compound	system	functional	remark	energy of the transition state relative to the neutral dangling bond alone and HCl in the gas [eV]
Si dangling bond back-bonded to three Si atoms near the HfSiO4/Si(001) interface	0.6 Å into the Si from interface 1, the upper (001) face of Si against HfSiO4, total charge 0, reaction: among the atoms of Si• + HCl, a step that breaks Cl-H and forms Si-H	RPBE	one path at one site in one model; a more direct path may be much lower; not checked against measurements	1.34
a Ge dangling bond (backed by three Ge) near the interface of Al2O3 on Ge(001)	0.6 Å into the Ge from interface 2, the lower (001) face of Ge against Al2O3, total charge 0, reaction: among the atoms of Ge• + HCl, a step that breaks O-Al, Al-Cl, O-H and Al-Cl and forms Ge-Cl, Ge-H and Al-O	HISS	one path at one site in one model; a more direct path may be much lower; not checked against measurements	1.71